Computed values

When Cs2SeF6 [P-3m1] is calculated with r2SCAN, the electron effective mass m* is 1.70 mₑ. We ran r2SCAN on Rb2Se3O7 [P-1] and found that its electron effective mass m* is 11.00 mₑ. We ran r2SCAN on LiPTeO5 [P-1] and found that its electron effective mass m* is 1.90 mₑ. We ran r2SCAN+U+rVV10 on ordered K0.5Na0.5FeBr4 [P-3] and found that its electron effective mass m* is 31.00 mₑ. We ran r2SCAN on Tl2VSe2F [P21/m] and found that its electron effective mass m* is 3.40 mₑ. When B5H11 [P2_1/c] is calculated with r2SCAN+rVV10, the electron effective mass m* is 3.40 mₑ. We ran r2SCAN on KInGe2O6 [C2/c] and found that its electron effective mass m* is 0.35 mₑ. We ran r2SCAN+U on Co5Mn3O16 [Cm] and found that its electron effective mass m* is 26.00 mₑ. We ran r2SCAN+rVV10 on Na4Ge2Te5 [P-1] and found that its electron effective mass m* is 0.88 mₑ. When Na2CeGeTe4 [P2/m] is calculated with r2SCAN+rVV10, the electron effective mass m* is 28.00 mₑ. When K2ThW3O12 [R-3m] is calculated with r2SCAN, the electron effective mass m* is 1.50 mₑ. We ran r2SCAN+U+rVV10 on KAgFe2Cl8 [P-3m1] and found that its electron effective mass m* is 12.00 mₑ. We ran r2SCAN on CaZrO3 [Pbam] and found that its electron effective mass m* is 0.76 mₑ. We ran r2SCAN on ZnIrTeO6 [P-31c] and found that its electron effective mass m* is 4.20 mₑ. We ran r2SCAN+U on Ag2Mn3V3O12 [C2/c] and found that its electron effective mass m* is 6.50 mₑ. When ordered Rb1.5Na0.5AgH3 [P-3m1] is calculated with r2SCAN, the electron effective mass m* is 1.00 mₑ. We ran r2SCAN+rVV10 on Tl2(SeH)I [P2_1/m] and found that its electron effective mass m* is 0.29 mₑ. We ran r2SCAN on Na3PdCr2S6 [C2/m] and found that its electron effective mass m* is 4.60 mₑ. When NiMn(OH)2Cl2 [P3m1] is calculated with r2SCAN+U+rVV10, the electron effective mass m* is 4.80 mₑ. When Rb2CdO2 [Pbcn] is calculated with r2SCAN, the electron effective mass m* is 0.39 mₑ. We ran r2SCAN+rVV10 on PrTbNBr3 [C2/m] and found that its electron effective mass m* is 1.50 mₑ. We ran r2SCAN+rVV10 on ordered K1.5Na0.5PaTe3 [C2/m] and found that its electron effective mass m* is 18.00 mₑ. When Al2SnCl8 [C2/c] is calculated with r2SCAN+rVV10, the electron effective mass m* is 2.60 mₑ. We ran r2SCAN+rVV10 on CsPaOSe2 [P2_1/m] and found that its electron effective mass m* is 43.00 mₑ.